Calculated properties

At the r2SCAN+D3(BJ) level, a Cd-on-In substitution (site 3 of 3) in ordered In$_{0.75}$Ga$_{0.25}$Se (P-1) (1 out of 12) (remark: doubtful: the moment doesn't fit the electron count, so bands are partly filled on this k-mesh) shows a net spin magnetic moment per cell of 0.556 μ_B and a largest atomic spin magnetic moment of 0.035 μ_B. According to HSE06 hybrid DFT, a Ni-on-Co substitution (site 4 of 4) in IrCo$_2$ (P-3m1) (dopant: Ni, 12.5%) (remark: not the ground state; doubtful: the cells may be in different spin or electronic states, so their differences needn't come from the stated change) has an electronic density of states near the Fermi level (within about 0.4 eV) of 0.467 states/eV per atom, a DOS spin polarization near E$_F$ of -23.85 % and a largest atomic spin magnetic moment of 2.334 μ_B. At the MS-B86bl level, Sr$_6$RhSb$_2$(10-10) surface (P-62m) (d$_{slab}$ = 22.5 Å) shows a workfunction of 2.28 eV. According to MACE-MPA-0 (machine-learned potential), Cs$_2$GeCl$_5$Br(1 0 0) surface (I4mm) (d$_{slab}$ = 11.0 Å) has a γ$_{surf}$ of 0.10 J m⁻². According to GGA-PBEsol, a neutral vacancy on the Pt sublattice (site 2 of 4) in NbPt$_9$Zn$_2$ (P4/mmm) (24 atoms per supercell, pure elements as reference) has a defect formation enthalpy ΔH$_f$ of 1.47 eV. According to DFT-LDA, a Ga-on-Sn substitution in MgTl$_2$SnTe$_4$ (I-42m) (1 out of 4) (remark: doubtful: it includes the strain energy of another functional's geometry) has a substitution energy of -0.10 eV. According to r2SCAN meta-GGA, ordered Hg$_{0.5}$Zn$_{0.5}$S(0 1 0) surface (Pmc2$_1$) (d$_{slab}$ = 20.7 Å) has a VBM depth below vacuum of 5.91 eV. At the GGA-PBEsol level, the (11-20) surface of TiTaC (P3m1) (6.1 Å film) shows an electronic density of states near the Fermi level (within about 0.2 eV) of 0.805 states/eV per atom. According to PET-OMat-S (machine-learned potential), a Pb-on-Pt substitution in RuPtNiAl$_3$ (P4mm) (1 out of 4) has a substitution energy of 4.49 eV. At the r2SCAN meta-GGA level, a Hf-on-Ti substitution in TiTa$_4$Mo$_5$ (P4/mmm) (1 out of 4) shows a substitution energy of 0.21 eV. According to GGA-PBEsol, cubic K$_2$IrBr$_6$(1 1 1) surface (d$_{slab}$ = 17.6 Å) has an electronic density of states near the Fermi level (within about 0.2 eV) of 0.886 states/eV per atom. According to HSE06 hybrid DFT, Ca$_2$Cu$_2$Sn(0 1 0) surface (C2/c) (d$_{slab}$ = 8.4 Å) (remark: doubtful: it includes the strain energy of another functional's geometry) has a γ$_{surf}$ of 0.80 J m⁻². At the r2SCAN meta-GGA level, a neutral Rh-on-La antisite defect (9-fold site) in La$_8$RhGe$_5$ (I-4) (supercell of 28 atoms) shows an electronic density of states near the Fermi level (within about 0.4 eV) of 0.560 states/eV per atom. According to rMS-RPBEl, a Sb-on-Ti substitution in ScAgTiS$_4$ (Imma) (1 out of 4) (remark: doubtful: it includes the strain energy of another functional's geometry) has a substitution energy of 3.53 eV. According to GGA-PBEsol, Fe$_2$Si$_3$ (P-3m1) has an electronic density of states near the Fermi level (within about 0.4 eV) of 0.623 states/eV per atom. At the HSE06 hybrid DFT level, Ga$_2$GeS (I-42d) shows a formation energy per atom of -0.35 eV per atom.